Computed values

IrCo2Ni [#25] | PBE | theoretical density: 12.78 g/cm^3 | ⟨d_NN⟩: 2.541 angstrom | unit-cell parameter a: 2.611 angstrom | lattice parameter b: 4.138 angstrom | unit cell dimension c: 4.436 angstrom | average distance from the Ir site to its 12 nearest neighbors: 2.573 angstrom
BiGaTa2Se8 [#3] | PBE+D3(BJ) | theoretical density: 7.152 g/cm^3 | ⟨d_NN⟩: 2.545 angstrom | unit-cell parameter a: 5.879 angstrom | lattice parameter b: 7.922 angstrom | unit cell dimension c: 6.345 angstrom | lattice parameter β (conventional cell): 91.56 °
ReNi2Si [#225] | PBEsol | theoretical density: 11.64 g/cm^3 | ⟨d_NN⟩: 2.486 angstrom | unit-cell parameter a: 5.741 angstrom | average distance from the Re site to its 8 nearest neighbors: 2.486 angstrom
NbCoAl2 [#119] | PBEsol | theoretical density: 6.037 g/cm^3 | ⟨d_NN⟩: 2.692 angstrom | unit-cell parameter a: 3.806 angstrom | unit cell dimension c: 7.814 angstrom | average distance from the Co site to its 12 nearest neighbors: 2.715 angstrom
H2HgSnO4 [#26] | r2SCAN | theoretical density: 7.214 g/cm^3 | ⟨d_NN⟩: 1.439 angstrom | unit-cell parameter a: 3.272 angstrom | lattice parameter b: 4.915 angstrom | unit cell dimension c: 11.03 angstrom | average distance from the Sn site to its 6 nearest neighbors: 2.095 angstrom
FePtNi [P3m1] | PBEsol | theoretical density: 13.62 g/cm^3 | ⟨d_NN⟩: 2.512 angstrom | unit-cell parameter a: 2.640 angstrom | unit cell dimension c: 6.254 angstrom | average distance from the Pt site to its 12 nearest neighbors: 2.646 angstrom
Y3Au3Sb4 [#220], -2.4% biaxial strain in the (001) plane | r2SCAN | theoretical density: 9.444 g/cm^3 | ⟨d_NN⟩: 2.822 angstrom | minimum distance from Sb to its nearest neighbors: 2.744 angstrom | distance from antimony to the furthest atom in its first coordination sphere: 2.784 angstrom | lattice strain perpendicular to the (001) planes: 2.141 %; vs lab value: unstrained Y3Au3Sb4 (I-43d): density 9.35 g/cm³ (directly measured density)
Ga2SbCl [#166] | PBEsol | theoretical density: 5.123 g/cm^3 | ⟨d_NN⟩: 2.838 angstrom | unit-cell parameter a: 4.148 angstrom | unit cell dimension c: 19.36 angstrom | average distance from the Ga site to its 6 nearest neighbors: 2.892 angstrom
PbZnS2 [#186] | rVV10 | theoretical density: 5.630 g/cm^3 | ⟨d_NN⟩: 2.486 angstrom | unit-cell parameter a: 3.934 angstrom | unit cell dimension c: 14.82 angstrom | average S-site bond length (first coordination sphere): 2.399 angstrom
spinel magnesium scandium sulfide | PBEsol | theoretical density: 2.716 g/cm^3 | ⟨d_NN⟩: 2.474 angstrom | unit-cell parameter a: 10.58 angstrom | average distance from the Sc site to its 6 nearest neighbors: 2.565 angstrom; vs lab value: a = 10.63 Å (spinel)
Al7As6Sb [I-4m2] | PBEsol | theoretical density: 3.792 g/cm^3 | ⟨d_NN⟩: 2.481 angstrom | unit-cell parameter a: 4.071 angstrom | average distance from the Al site to its 4 nearest neighbors: 2.491 angstrom
Cs2AgYCl6 [Fm-3m], +3% uniaxial strain along [001] | PBEsol | theoretical density: 3.754 g/cm^3 | ⟨d_NN⟩: 2.831 angstrom | minimum distance from Cl to its nearest neighbors: 2.603 angstrom | distance from chlorine to the furthest atom in its first coordination sphere: 2.819 angstrom | mean strain normal to the load axis: -0.841 %
VTaO4 [#36] | PBEsol | theoretical density: 7.177 g/cm^3 | ⟨d_NN⟩: 1.937 angstrom | unit-cell parameter a: 3.516 angstrom | lattice parameter b: 15.97 angstrom | unit cell dimension c: 4.876 angstrom | average distance from the V site to its 7 nearest neighbors: 2.121 angstrom
ordered MnGa0.5Al0.5Sn [#99], spins alternating (110) planes | PBE | theoretical density: 6.837 g/cm^3 | ⟨d_NN⟩: 2.653 angstrom
fluorite-type barium chloride, +1.5% uniaxial strain along [001] | PBEsol | theoretical density: 3.621 g/cm^3 | ⟨d_NN⟩: 3.142 angstrom | minimum distance from Cl to its nearest neighbors: 3.142 angstrom | distance from chlorine to the furthest atom in its first coordination sphere: 3.142 angstrom | mean strain normal to the load axis: -0.421 %; vs lab value: unstrained BaCl2 (Pnma): density 3.86 g/cm³ (anhydrous)
YScGaN3 [P3m1] | PBEsol | theoretical density: 5.870 g/cm^3 | ⟨d_NN⟩: 2.237 angstrom | unit-cell parameter a: 3.233 angstrom | unit cell dimension c: 15.36 angstrom | average distance from the Ga site to its 6 nearest neighbors: 2.198 angstrom
zirconium(IV) sulfide [#186] | r2SCAN+D3(BJ) | theoretical density: 3.744 g/cm^3 | ⟨d_NN⟩: 2.563 angstrom | unit-cell parameter a: 3.672 angstrom | unit cell dimension c: 11.80 angstrom | average distance from the Zr site to its 6 nearest neighbors: 2.563 angstrom; vs lab value: ZrS2 (P-3m1): density 3.82 g/cm³ (pycnometry)
Co3Ge2 [#187] | PBEsol | theoretical density: 8.589 g/cm^3 | ⟨d_NN⟩: 2.303 angstrom | unit-cell parameter a: 3.872 angstrom | unit cell dimension c: 4.796 angstrom | average distance from the Co site to its 11 nearest neighbors: 2.491 angstrom
FeRhNi2 [#25] | PBE | theoretical density: 9.460 g/cm^3 | ⟨d_NN⟩: 2.531 angstrom | unit-cell parameter a: 3.611 angstrom | lattice parameter b: 3.671 angstrom | unit cell dimension c: 7.312 angstrom | average distance from the Rh site to its 12 nearest neighbors: 2.604 angstrom
Ge3Pb5C5Sn3 [#156] | rev-vdW-DF2 | theoretical density: 7.776 g/cm^3 | ⟨d_NN⟩: 2.393 angstrom | unit-cell parameter a: 3.614 angstrom | unit cell dimension c: 31.52 angstrom | average Pb-site bond length (first coordination sphere): 2.502 angstrom
VHfTaC3 [P3m1] | PBE | theoretical density: 11.28 g/cm^3 | ⟨d_NN⟩: 2.196 angstrom | unit-cell parameter a: 3.155 angstrom | unit cell dimension c: 30.49 angstrom
diamond (carbon), -1% biaxial strain in the (001) plane | PBEsol | theoretical density: 3.608 g/cm^3 | ⟨d_NN⟩: 1.531 angstrom | minimum distance from C to its nearest neighbors: 1.531 angstrom | distance from carbon to the furthest atom in its first coordination sphere: 1.531 angstrom | lattice strain perpendicular to the (001) planes: 0.267 %; vs lab value: unstrained C (diamond, Fd-3m): density 3.515 g/cm³ (298 K)
dibarium silicide [#225] | r2SCAN | theoretical density: 3.894 g/cm^3 | ⟨d_NN⟩: 3.474 angstrom | unit-cell parameter a: 8.023 angstrom | average distance from the Ba site to its 4 nearest neighbors: 3.474 angstrom
ordered AuGa0.5Al1.5 [#47] | PBE | theoretical density: 7.776 g/cm^3 | ⟨d_NN⟩: 2.697 angstrom | unit-cell parameter a: 3.640 angstrom | lattice parameter b: 4.038 angstrom | unit cell dimension c: 7.913 angstrom | average distance from the Au site to its 8 nearest neighbors: 2.703 angstrom